Simulation summary

* NdDy2In3Se6 in C2/m: r²SCAN+rVV10 minimum Dy–Se interatomic distance 2.86 Å, minimum Nd–Se interatomic distance 2.94 Å, minimum In–Se interatomic distance 3.21 Å